| Formula | Space group | Method | Remark | Result |
|---|---|---|---|---|
| hexagonal Al<sub>3</sub>Ni<sub>2</sub>RhZr<sub>3</sub> | P-62m, no. 189 | r2SCAN meta-GGA | - | elastic constant (C11) 229 GPa; elastic constant (C12) 90.3 GPa; elastic constant (C13) 136 GPa; elastic constant (C33) 177 GPa; elastic constant (C44) 87.6 GPa |
| tetragonal CaMg<sub>6</sub>Zr | P4/mmm, no. 123 | r2SCAN meta-GGA | - | elastic constant (C11) 83.2 GPa; elastic constant (C12) 2.9 GPa; elastic constant (C13) 34.6 GPa; elastic constant (C33) 62.4 GPa; elastic constant (C44) 42.8 GPa; elastic constant (C66) 10.6 GPa |
| monoclinic AgF<sub>4</sub>Sr | C2/m, no. 12 | r2SCAN meta-GGA | - | elastic constant (C44) 29.1 GPa; elastic constant (C55) 29.1 GPa; elastic constant (C66) 20.9 GPa; elastic constant (C15) 14.1 GPa; elastic constant (C25) -2.2 GPa; elastic constant (C35) 16.3 GPa |
| tetragonal PtRu<sub>4</sub>Zr<sub>5</sub> | P4/mmm, no. 123 | r2SCAN meta-GGA | - | elastic constant (C11) 304 GPa; elastic constant (C12) 103 GPa; elastic constant (C13) 167 GPa; elastic constant (C33) 211 GPa; elastic constant (C44) 60.6 GPa; elastic constant (C66) 59.6 GPa |
| In2Te5(I) | Cc | r2SCAN+rVV10 | - | elastic constant (C44) 8.5 GPa; elastic constant (C55) 8.3 GPa; elastic constant (C66) 12.2 GPa; elastic constant (C15) 3.2 GPa; elastic constant (C25) 1.1 GPa; elastic constant (C35) 1.0 GPa |
| orthorhombic F<sub>2</sub>INaO<sub>2</sub> | Cmcm, no. 63 | r2SCAN meta-GGA | - | elastic constant (C44) 15.3 GPa; elastic constant (C55) 14.8 GPa; elastic constant (C66) 3.5 GPa |
| T-GdO<sub>4</sub>Ta | - | r2SCAN meta-GGA | elastically unstable | elastic constant (C11) 241 GPa; elastic constant (C12) 138 GPa; elastic constant (C13) 71.4 GPa; elastic constant (C33) 205 GPa; elastic constant (C44) 32.8 GPa; elastic constant (C66) -9.5 GPa |
| hexagonal Rh<sub>12</sub>Sn<sub>7</sub>Sr<sub>2</sub> | P-6, no. 174 | r2SCAN meta-GGA | - | elastic constant (C11) 157 GPa; elastic constant (C12) 141 GPa; elastic constant (C13) 119 GPa; elastic constant (C33) 185 GPa; elastic constant (C44) 49.1 GPa |
| Ta2Cr | I4/mmm | r2SCAN meta-GGA | - | elastic constant (C11) 360 GPa; elastic constant (C12) 127 GPa; elastic constant (C13) 148 GPa; elastic constant (C33) 328 GPa; elastic constant (C44) 60.4 GPa; elastic constant (C66) 48.0 GPa |
| VW3P8 | Cm | r2SCAN meta-GGA | - | elastic constant (C11) 413 GPa; elastic constant (C12) 71.1 GPa; elastic constant (C13) 106 GPa; elastic constant (C22) 308 GPa; elastic constant (C23) 120 GPa; elastic constant (C33) 357 GPa |
| olivine-type GdGeNaO<sub>4</sub> | - | r2SCAN meta-GGA | - | elastic constant (C44) 40.5 GPa; elastic constant (C55) 47.1 GPa; elastic constant (C66) 44.7 GPa |
| tetragonal Cu<sub>2</sub>Pt<sub>3</sub>Rh | P4/mmm, no. 123 | r2SCAN meta-GGA | - | elastic constant (C11) 373 GPa; elastic constant (C12) 133 GPa; elastic constant (C13) 192 GPa; elastic constant (C33) 270 GPa; elastic constant (C44) 109 GPa; elastic constant (C66) 66.4 GPa |
| tetragonal In<sub>2</sub>Mg<sub>6</sub>N | P4/mmm, no. 123 | r2SCAN meta-GGA | - | elastic constant (C11) 93.3 GPa; elastic constant (C12) 39.5 GPa; elastic constant (C13) 43.9 GPa; elastic constant (C33) 79.9 GPa; elastic constant (C44) 48.5 GPa; elastic constant (C66) 47.2 GPa |
| V3Zn4 | P21/m | r2SCAN meta-GGA | - | elastic constant (C44) 84.5 GPa; elastic constant (C55) 85.6 GPa; elastic constant (C66) 45.6 GPa; elastic constant (C15) 3.8 GPa; elastic constant (C25) 20.9 GPa; elastic constant (C35) -34.6 GPa |
| triclinic C<sub>12</sub>H<sub>14</sub>BrCuN<sub>2</sub> | P-1, no. 2 | r2SCAN+rVV10 | - | elastic constant (C44) 8.8 GPa; elastic constant (C55) 7.9 GPa; elastic constant (C66) 4.4 GPa; elastic constant (C14) -4.2 GPa; elastic constant (C15) -1.3 GPa; elastic constant (C16) 1.9 GPa |
| monoclinic Mg<sub>3</sub>N<sub>6</sub>TiZr<sub>2</sub> | C2/m, no. 12 | r2SCAN meta-GGA | - | elastic constant (C11) 313 GPa; elastic constant (C12) 110 GPa; elastic constant (C13) 132 GPa; elastic constant (C22) 459 GPa; elastic constant (C23) 59.1 GPa; elastic constant (C33) 395 GPa |
| CaPt3Ge | P4mm | r2SCAN meta-GGA | - | elastic constant (C11) 188 GPa; elastic constant (C12) 90.3 GPa; elastic constant (C13) 118 GPa; elastic constant (C33) 233 GPa; elastic constant (C44) 52.2 GPa; elastic constant (C66) 70.6 GPa |
| orthorhombic Co<sub>3</sub>Cs<sub>2</sub>S<sub>4</sub> | Ibam, no. 72 | r2SCAN meta-GGA | - | elastic constant (C11) 61.7 GPa; elastic constant (C12) 24.6 GPa; elastic constant (C13) 20.1 GPa; elastic constant (C22) 59.2 GPa; elastic constant (C23) 22.3 GPa; elastic constant (C33) 51.3 GPa |
| orthorhombic Ag<sub>5</sub>Ca<sub>6</sub>Ir | Cmmm, no. 65 | r2SCAN meta-GGA | - | elastic constant (C44) 24.7 GPa; elastic constant (C55) 23.5 GPa; elastic constant (C66) 7.7 GPa |
| monoclinic CsMgCl<sub>3</sub>·6H<sub>2</sub>O | C2/c, no. 15 | r2SCAN meta-GGA | - | elastic constant (C46) 0.2 GPa |
| HoPdTl | P-62m | r2SCAN meta-GGA | - | elastic constant (C11) 141 GPa; elastic constant (C12) 83.8 GPa; elastic constant (C13) 78.4 GPa; elastic constant (C33) 106 GPa; elastic constant (C44) 35.5 GPa |
| monoclinic InK<sub>3</sub>Na<sub>2</sub>O<sub>4</sub> | P2<sub>1</sub>/c, no. 14 | r2SCAN meta-GGA | - | elastic constant (C11) 84.7 GPa; elastic constant (C12) 31.8 GPa; elastic constant (C13) 37.4 GPa; elastic constant (C22) 75.4 GPa; elastic constant (C23) 29.5 GPa; elastic constant (C33) 56.9 GPa |
| monoclinic As<sub>2</sub>Au<sub>2</sub>Ba | P2<sub>1</sub>/m, no. 11 | r2SCAN meta-GGA | - | elastic constant (C11) 91.0 GPa; elastic constant (C12) 72.5 GPa; elastic constant (C13) 57.9 GPa; elastic constant (C22) 103 GPa; elastic constant (C23) 64.0 GPa; elastic constant (C33) 102 GPa |
| monoclinic Ir<sub>2</sub>Ni<sub>3</sub>Zn<sub>2</sub> | C2/m, no. 12 | r2SCAN meta-GGA | - | elastic constant (C46) 2.0 GPa |